DFT results

compound & symmetry & functional & average volume per atom [Å3/atom] \\
\hline
Mo6AlSn & Pm-3, #200 & r2SCAN & 15.9 \\
Li4CrRhO6 & P1, #1 & r2SCAN+U & 8.7 \\